1. rhombohedral MnFeP2Te6 in No. 146, two-dimensional crystal, 2 monolayers: LDA (remark: doubtful: it includes the strain energy of another functional's geometry) cleavage energy 0.3 J m-2
2. NbMo in Cmmm, (010) surface, 13.8 Å film: PET-OMat-S (machine-learned potential) surface formation energy 2.4 J m-2
3. CoNiGeSi in P21: PBE formation energy per atom -0.3 eV per atom
4. TiO2 in Fd-3m, F substituting for O, 25% F: B3LYP (remark: doubtful) total spin magnetic moment of the cell 0.111 μ_B, largest single-site spin moment (m_max) 0.038 μ_B
5. cubic ZnPb in No. 221, Ag_Zn defect, site fraction 1/16: r2SCAN density of states within about 0.4 eV of the Fermi energy 0.421 states/eV per atom
6. Mn3Sn, (0001)-oriented film, approximately 8 Å thick, with Fe on the outermost Mn sites: PBE net magnetic moment μ 1.4 μB/atom
7. Ga3SeS2 in C2/m: r²SCAN+rVV10 mean atomic volume 23 Å^3/atom
8. MoW2S3Te3, sheet: PBE (remark: doubtful) ionization potential (IP) 5.7 eV
9. (001)-oriented orthorhombic CdAs surface in No. 61, film thickness 4.1 Å: PBE ionization potential (IP) 4.6 eV
10. (10-10)-oriented α-Ta2C surface, film thickness 8.0 Å: rev-vdW-DF2 electron work function 4.0 eV
11. SiS2 in P42/nmc, sheet, 2 layers: LDA computed energy gap 1.5 eV
12. TiPtSi in Pnma, neutral Ti vacancy, 24-atom cell, from the pure elements: PBEsol (remark: doubtful: it includes the strain energy of another functional's geometry) formation energy E_f 3.6 eV